Calculated properties

1. boron-doped AlN, hexagonal BN-like polymorph with planarity enforced, 8.33% cation-site doping, zero external stress, random alloy modelled by one Al44B4N48 SQS: r²SCAN+rVV10 (remark: not checked against measurements) cell length a 3.203 angstrom, unit-cell edge c 4.285 angstrom